DFT results

monoclinic Li₂NiAlO₄ (C2/c)
functional: r²SCAN+U
cell volume per atom: 8.1 A^3/atom

monoclinic Na₂SrMg(PO₄)₂ (P2₁/c)
functional: G₀W₀@r²SCAN
calculated E_g,dir − E_g (G0W0, no excitonic effects): 0.00 eV

W3MoB2 (Fmm2)
functional: r2SCAN
net magnetic moment μ: 0.00 μB/atom

monoclinic NbSe₂Br₂ (C2/m)
functional: r2SCAN
net magnetic moment μ: 0.00 μB/atom

SrTiWO6 (F-43m)
functional: r2SCAN
net magnetic moment μ: 0.00 μB/atom

triclinic NiGaF₆ (P1̄)
functional: r²SCAN+U
remark: the magnetic order is undecided
net magnetic moment μ: 0.00 μB/atom

tetragonal RbGdTe₄ (P4/nbm)
functional: PBE
volumetric mass density: 5.66 g/cm3
energy relative to competing phases: -4 meV/atom
cohesive energy: 3.31 eV/atom

orthorhombic LiMnTe₂ (Pna2₁)
functional: r2SCAN
volumetric mass density: 4.34 g/cm3
energy relative to competing phases: 139 meV/atom
cohesive energy: 2.94 eV/atom
density of states at the Fermi level: 0.36 per eV per atom

rhombohedral Cs₃BaI₅ (R3̄c)
functional: r2SCAN
net magnetic moment μ: 0.00 μB/atom

trigonal Eu₂AgAlSn₂ (P3m1)
functional: r²SCAN+rVV10
shear modulus G: 35 GPa
elastic modulus: 86 GPa

trigonal V₃B₂S₂ (P3̄m1)
functional: PBE
net magnetic moment μ: 0.00 μB/atom

NaPN2 (R-3m)
functional: HSE06
calculated minimum direct band gap: 5.55 eV

orthorhombic BaDy₂NiO₅ (Immm)
functional: PBEsol+DMFT at 600 K, paramagnetic
remark: 4f moments left out; 4f levels left out
largest equal-time local moment ⟨m_z²⟩^(1/2) from dynamical mean-field theory (DMFT): 1.90 Bohr magnetons
max. long-lived local moment m_z (DMFT, PM phase): 1.8 Bohr magnetons
E_g (DMFT, paramagnetic): 2.6 eV

monoclinic SiB₂O₅ (Cc)
functional: PBE
net magnetic moment μ: 0.00 μB/atom

monoclinic (SBr₃)(BBr₄) (Pc)
functional: HSE06
calculated band gap: 2.52 eV

orthorhombic CeIrSi (Pnma)
functional: r2SCAN
net magnetic moment μ: 0.26 μB/atom

orthorhombic vanadium oxymonochloride (Pmmn)
functional: PBE
magnitude of the spin polarization at the Fermi level: 100 %

rhombohedral Ni₅Al₃Si₂ (R3̄m)
functional: PBE
bulk elastic modulus: 175 GPa

tetragonal BaBe₂B₂O₆ (P4₂/nmc)
functional: r2SCAN
volumetric mass density: 4.09 g/cm3
energy relative to competing phases: 126 meV/atom
cohesive energy: 6.38 eV/atom

ThMoTe2O9 (C2/c)
functional: r2SCAN
net magnetic moment μ: 0.00 μB/atom

monoclinic Sr₄CrOsTc₂O₁₂ (P2₁)
functional: r2SCAN
maximum magnetic moment on an individual atom: 2.22 Bohr magnetons
saturation magnetization: 0.00 T
E(lowest non-FM order) − E(FM): -309 meV per magnetic atom

tetragonal CmTeCl (P4/nmm)
functional: r²SCAN+rVV10
cell volume per atom: 26.3 A^3/atom

rhombohedral ordered K₀.₂Li₀.₈Br (R3̄m)
functional: r²SCAN+rVV10
heat of formation: -1.75 eV/atom

tetragonal AgMnF₃ (I4/mcm)
functional: HSE06
maximum magnetic moment on an individual atom: 4.23 Bohr magnetons
saturation magnetization: 0.00 T
E(lowest non-FM order) − E(FM): -28 meV per magnetic atom